ScSbS3, 2D slab by DFT-r2SCAN -> hole mass (harmonic mean over directions) 0.497 m_e
tetragonal Ba4PbSn5O15 (space group P4/mmm), under biaxial strain of -1% in the (001) plane by DFT-PBE -> hole mass (harmonic mean over directions) 1.534 m_e, energy relative to the unstrained cell 2.845 meV/atom, mean in-plane stress, positive in tension -2.944 GPa
orthorhombic GeSiO4 (space group Cmmm), uniaxial [100] strain of +0.8% by revPBE+D3(BJ) -> hole mass (harmonic mean over directions) 1.325 m_e, energy relative to the unstrained cell 0.779 meV/atom, uniaxial stress, positive in tension 3.740 GPa
BaCaTi2O6 (space group Fm-3m) by r2SCAN+SOC (remark: doubtful: the result may have an error that comes from the set-up or the analysis) -> hole mass (harmonic mean over directions) 1.203 m_e
trigonal Zn2STe (space group P3m1) by revPBE -> hole mass (harmonic mean over directions) 0.267 m_e
Al3PAs2 (space group Imm2), on the lattice of Ga3PAs2 by revPBE -> hole mass (harmonic mean over directions) 0.288 m_e
Y2ScInN4 (space group I-4m2) by PW91 -> hole mass (harmonic mean over directions) 0.429 m_e
Al4PAs3 (space group Pmm2) by DFT-r2SCAN (remark: doubtful) -> hole mass (harmonic mean over directions) 0.284 m_e
trigonal Ga2PAs (space group P3m1), shear strain of +4.5% between the [11-20] and [1-100] directions by DFT-PBEsol -> hole mass (harmonic mean over directions) 0.156 m_e, energy relative to the unstrained cell 6.527 meV/atom, shear stress 2.174 GPa
PbCdS2 (space group P3m1), at 0.5 GPa by DFT-PBE -> hole mass (harmonic mean over directions) 0.783 m_e
hexagonal InGaS2 (space group P63mc), under biaxial strain of +3% in the (0001) plane by DFT (LDA) -> hole mass (harmonic mean over directions) 0.193 m_e
cubic CaF2 (space group Fm-3m), under biaxial strain of +0.5% in the (111) plane by AM05 -> hole mass (harmonic mean over directions) 1.957 m_e, energy relative to the unstrained cell 0.100 meV/atom, mean in-plane stress, positive in tension 0.619 GPa